First-principles data

With r2SCAN, we obtain for the (001) surface of B<sub>5</sub>O<sub>26</sub>P<sub>7</sub>Pd (P2) a surface energy per unit area of 0.8 J m-2.
With r2SCAN, we obtain for the (010) surface of IrLa<sub>2</sub>O<sub>6</sub>Rh (C2/m) a surface energy per unit area of 1.2 J m-2.